Computed values

compound & system & theory & remark & segregation energy from a substitutional site in bulk Ru (negative if bound) [eV] \\
\hline
P in hcp Ru at the symmetric tilt grain boundary with boundary plane (10-12) and rotation axis [1-210] & substitutional at a Ru site 2.9 Å from the GB plane, one solute per 0.69 nm² & DFT (r2SCAN) & this method missed its lab check & -0.54 \\